Calculated properties

Sr2LaSbO6 (R-3) was studied in r²SCAN, where its volume per atom equals 15.2 Å³/atom.
KSrNpCl6 (P-31c) was studied in r2SCAN+U, where its spontaneous magnetization equals 0.15 T.
Within r²SCAN, Ca6Ni2Bi (Immm) is found to have a DOS at E_F of 0.50 per eV per atom.
Within r²SCAN, MgMoFe4 (F-43m) (remark: metallic, and in good metals electrons carry most of the heat) is found to have a K/μ of 1.54, a longitudinal acoustic velocity of 5.99 km s⁻¹, a transverse wave speed c_T of 3.54 km s⁻¹, a mean acoustic wave velocity of 3.92 km s⁻¹, a θ_D of 493 K and a minimum lattice contribution to the thermal conductivity of 1.3 W m⁻¹ K⁻¹.
CaIn2O4 (calcium indium oxide) (Fd-3m) was studied in r²SCAN, where its rigidity modulus equals 41.1 GPa, its Young's modulus of elasticity equals 112 GPa, its negative ratio of transverse to axial strain equals 0.36, its density equals 5.55 g/cm³, its bulk modulus of elasticity equals 137 GPa and its A^U equals 1.3.
C13H14N4S (Pc) was studied in r2SCAN+rVV10, where its electron effective mass m_n* (density of states) equals 15 m_e, its effective density of states for electrons at T = 300 K equals 1.5e+21 cm^-3, its energy separation to the next conduction band equals 0.00 eV, its m_h* (DOS) equals 23 m_e, its valence-band effective DOS at 300 K equals 2.7e+21 cm^-3 and its VB1–VB2 splitting equals 0.00 eV.
C16H14F6N4O6S2Te2 (P-1) was studied in r2SCAN+rVV10, where its electron effective mass m_n* (density of states) equals 7.1 m_e, its effective density of states for electrons at T = 300 K equals 4.8e+20 cm^-3, its energy separation to the next conduction band equals 0.52 eV, its hole effective mass m_p* equals 4.7 m_e, its m_h* (DOS) equals 4.6 m_e and its valence-band effective DOS at 300 K equals 2.5e+20 cm^-3.
HfNbN (P4/nmm) was studied in r²SCAN, where its Hf 5d partial density of states at the Fermi level per eV per Hf atom equals 0.42, its Nb 4d partial density of states at the Fermi level per eV per Nb atom equals 0.81 and its N 2p partial density of states at the Fermi level per eV per N atom equals 0.13.
Within r2SCAN+rVV10, CsCaIBr2 (I4/mcm) is found to have a main component V_zz of the EFG tensor at Br of 8.96 ×10²¹ V/m², an EFG asymmetry parameter η at the Br site of 0.36, a magnitude of the Br quadrupole coupling constant of 66.9 MHz and a highest zero-field quadrupole resonance frequency of the Br nuclei of 34.2 MHz.
Within r2SCAN+rVV10, K2CaPaS4 (P2/m) is found to have a volume per atom of 26.6 Å³/atom.
Within r2SCAN+U shifted to the HSE06 gap, Na2Ni5O10 (P-1) is found to have a calculated absorption onset relative to the band gap of 0.03 eV, a direct absorption onset at α = 10 μm⁻¹ of 2.05 eV and a photovoltaic efficiency limit of a 0.5 μm film from direct optical transitions of 22.7 %.
Sr2ZnAsP (Cmc2_1) was studied in r2SCAN+rVV10, where its K/μ equals 1.66, its longitudinal acoustic velocity equals 4.55 km s⁻¹, its transverse wave speed c_T equals 2.63 km s⁻¹, its mean acoustic wave velocity equals 2.92 km s⁻¹, its θ_D equals 294 K and its minimum lattice contribution to the thermal conductivity equals 0.62 W m⁻¹ K⁻¹.
Within r2SCAN+rVV10, ordered Rb2AuSb0.5P0.5 (Amm2) is found to have a per-atom electron population of the occupied Sb(5p) states of 4.4, a centroid of the occupied Sb 5p PDOS (E_VBM = 0) of -1.48 eV, a per-atom electron population of the occupied P(3p) states of 4.4 and a centroid of the occupied P 3p PDOS (E_VBM = 0) of -1.77 eV.
Within r2SCAN+U, CaInPuBr6 (P-31c) is found to have a minimum Pu–Br interatomic distance of 2.89 angstrom, a minimum Ca–Br interatomic distance of 2.90 angstrom and a minimum In–Br interatomic distance of 3.31 angstrom.
EuCu5Al7 (Imm2) was studied in r²SCAN, where its magnetic moment equals 0.00 μB/atom.
Within r²SCAN, Ca2MgIr4P3 (P-4m2) is found to have an imaginary part of the interband dielectric function at 0.5 eV of 34, an imaginary part of the interband dielectric function at 0.75 eV of 33, an imaginary part of the interband dielectric function at 1 eV of 32, an imaginary part of the interband dielectric function at 1.25 eV of 31, an imaginary part of the interband dielectric function at 1.5 eV of 23 and an imaginary part of the interband dielectric function at 2 eV of 17.